Formula  Case  Functional  Remark  Si-29 contact hyperfine constant [MHz]  Axial component b of the ²⁹Si hyperfine tensor (A∥ = a + 2b) [MHz]
Si  Pd_Si defect, charge -1, spin 1/2, about C1 symmetry, nucleus: Si with 4 Si at 2.35 to 2.36 Å, 5.97 Å from the atom with the most spin  DD-PBE0 on HSE06 geometries  not the lowest state that a search found; the ground state is unsure; the isotropic part lacks core polarization  -33.1  -4.20